SnSc2ZnO6 (space group R3)
functional: RPA@r²SCAN
remark: doubtful: it includes the strain energy of another functional's geometry
E_form: -2.81 eV atom⁻¹